First-principles data

formula, space group, system, functional, result
tetragonal LaFe4Al8, #139, -, r2SCAN, cell volume per atom 15.3 Å³ per atom
monoclinic CaPdSi, #14, -, r2SCAN, B_0 67 GPa
MnRuAs, P-62m, -, "r²SCAN+DMFT at 600 K with a fixed double counting, paramagnetic, with an assumed rate for phonons", ρ(T = 600 K) calculated within DMFT 242 μΩ·cm; S(600 K) from paramagnetic DMFT -4 uV/K
wurtz-stannite AgCd2GaS4, -, -, r²SCAN+rVV10, formation energy -0.70 eV/atom
orthorhombic La2Zn2O5, #62, -, "G0W0 from r²SCAN, before the exciton", "calculated E_g (G0W0, no excitonic correction) 3.83 eV"
Mn2In2Ge, P-3m1, (01-11) surface, r2SCAN, work function Φ 4.01 eV
tetragonal Th2AlH4, #140, -, r2SCAN, density 8.66 g/cm^3; decomposition energy ΔE_d (compound minus competing phases) 43 meV per atom; E_coh 4.05 eV/atom; D(E_F) 0.21 per eV per atom
orthorhombic Nb3SiN, #63, -, r2SCAN, cell volume per atom 14.1 Å³ per atom
Fe2Ir, I4/mmm, (101) surface, r2SCAN, surface energy γ 2.66 J/m²
tetragonal ZnIn2SnP4, #121, -, r²SCAN's bands fitted to HSE06's (with spin-orbit coupling), bandgap of the input band structure (HSE06 with SOC) 1.44 eV
Zn2PbSiAs4, I-4, -, r2SCAN, "κ_L along a at 300 K (BTE, r2SCAN) 9.27 W/m·K; BTE-calculated b-direction phonon thermal conductivity κ_ph at 300 K in r2SCAN 9.27 W/m·K; c-axis lattice thermal conductivity at 300 K from the Boltzmann transport equation with r2SCAN 8.03 W/m·K; phonon MFP at 50% of cumulative κ_L at 300 K from the Boltzmann transport equation with r2SCAN 185.5 nm; κ_L (avg., isotopically pure, 300 K, r2SCAN-BTE) 8.98 W/m·K; four-phonon scattering fraction for heat-carrying modes at 300 K from the Boltzmann transport equation with r2SCAN 8.1 %"
orthorhombic ZnInON, #29, -, "AMSET without the carriers' screening of phonons (r²SCAN's bands fitted to HSE06's, with spin-orbit coupling)", "ratio of POP to total scattering rate for holes in the pristine crystal at T = 300 K 63 %; ratio of the maximum p-type power factor along the best axis to the worst-axis power factor at the same carrier concentration (AMSET, 300 K) 6.3; p-type PF_max (AMSET, best axis, 300 K) 12.5 μW/(cm K²); AMSET-predicted p-type electrical conductivity at a carrier density of 10¹⁹ cm⁻³ and T = 300 K 16 S/cm; hole drift mobility μ computed using AMSET at a carrier density of 10¹⁹ cm⁻³ and 300 K 10 cm2/V·s"
orthorhombic Sc2Au, #62, -, "r²SCAN, with independent particles", "film extinction coefficient at 248 nm 1.29; n (film, λ = 248 nm) 1.89"
Co2MnGe, Fm-3m, -, r2SCAN, "average interband ε_2 from 800 to 2500 nm 10.7; volume-normalized absorption cross-section of a small spherical particle in water, averaged over λ = 700–1350 nm 8.8 μm² per μm³; volume-normalized absorption cross-section of a small spherical particle in water, averaged over λ = 400–700 nm 7.2 μm² per μm³"
(10-1)-oriented monoclinic Bi5O2S5 surface, #12, -, r2SCAN, surface energy γ 0.19 J/m²
orthorhombic HfTcB2, #62, -, PBEsol with the coupling to phonons, linear specific heat coefficient 4.99 mJ/(mol K²)